{"compound": "ordered Sc0.125Al0.875N", "space_group": "Cm", "system": "substitutional Mn on the Al site (MnAl), ordered alloy, Wyckoff position 2a, coordinated by 4 N at an average distance of 1.91 Å", "method": "DD-RSH-CAM", "Mn–N nearest-neighbour bond length for charge 0 [angstrom]": 1.98, "manganese displacement from the lattice site in the 0 charge state [angstrom]": 0.05, "Mn–N nearest-neighbour bond length for charge -1 [angstrom]": 2.07, "manganese displacement from the lattice site in the -1 charge state [angstrom]": 0.03}